First-principles data

r2SCAN meta-GGA run on AuIr2Mg4 in I4/mmm finished: elastic constant (C11) = 128 GPa, elastic constant (C12) = 109 GPa, elastic constant (C13) = 74.8 GPa, elastic constant (C33) = 195 GPa, elastic constant (C44) = 64.1 GPa, elastic constant (C66) = 72.0 GPa
r2SCAN meta-GGA run on Zn4AuPdLa2 in Amm2 finished: elastic constant (C11) = 91.2 GPa, elastic constant (C12) = 77.6 GPa, elastic constant (C13) = 52.7 GPa, elastic constant (C22) = 131 GPa, elastic constant (C23) = 59.3 GPa, elastic constant (C33) = 145 GPa
r2SCAN meta-GGA run on Sn3InIr2Ba2 in Cm finished: elastic constant (C46) = -0.1 GPa
r2SCAN meta-GGA run on Y2Cu2Ge3 in Cmcm finished: elastic constant (C11) = 184 GPa, elastic constant (C12) = 48.4 GPa, elastic constant (C13) = 72.9 GPa, elastic constant (C22) = 202 GPa, elastic constant (C23) = 54.0 GPa, elastic constant (C33) = 179 GPa
r2SCAN meta-GGA run on LaZr9O20 in P1 finished: elastic constant (C11) = 269 GPa, elastic constant (C12) = 146 GPa, elastic constant (C13) = 158 GPa, elastic constant (C22) = 358 GPa, elastic constant (C23) = 137 GPa, elastic constant (C33) = 329 GPa
r2SCAN meta-GGA run on Ca2Mg3Si4 in C2/m finished: elastic constant (C11) = 99.5 GPa, elastic constant (C12) = 33.5 GPa, elastic constant (C13) = 37.6 GPa, elastic constant (C22) = 112 GPa, elastic constant (C23) = 25.4 GPa, elastic constant (C33) = 117 GPa
r2SCAN meta-GGA run on SnPdSb in F-43m (remark: elastically unstable) finished: elastic constant (C11) = 124 GPa, elastic constant (C12) = 74.6 GPa, elastic constant (C44) = -6.2 GPa
r²SCAN+rVV10 run on C12H12AgN3O3S in P-1 finished: elastic constant (C11) = 25.7 GPa, elastic constant (C12) = 9.1 GPa, elastic constant (C13) = 14.0 GPa, elastic constant (C22) = 22.8 GPa, elastic constant (C23) = 8.1 GPa, elastic constant (C33) = 22.7 GPa
r2SCAN meta-GGA run on Ga4Pt2Y3 in C2/m finished: elastic constant (C44) = 56.8 GPa, elastic constant (C55) = 55.4 GPa, elastic constant (C66) = 52.2 GPa, elastic constant (C15) = -16.4 GPa, elastic constant (C25) = -14.4 GPa, elastic constant (C35) = -14.7 GPa
r²SCAN+U run on AgW(PO4)2 in C2/m finished: elastic constant (C46) = 12.6 GPa
r2SCAN meta-GGA run on Ga2Au3Y2 in C2/m finished: elastic constant (C46) = 4.1 GPa
r2SCAN meta-GGA run on Rh2Y2Si in C2/c finished: elastic constant (C44) = 25.6 GPa, elastic constant (C55) = 42.4 GPa, elastic constant (C66) = 52.6 GPa, elastic constant (C15) = -20.6 GPa, elastic constant (C25) = 15.0 GPa, elastic constant (C35) = -4.2 GPa